Calculated properties

PBEsol gives Ti2W5 [R-3m, No. 166] a bulk modulus of 254 GPa.